[HSE06] CsRbO (Pnma): calculated bandgap energy = 1.68 eV
[HSE06] K2LiTlCl6 (Fm-3m): calculated bandgap energy = 2.96 eV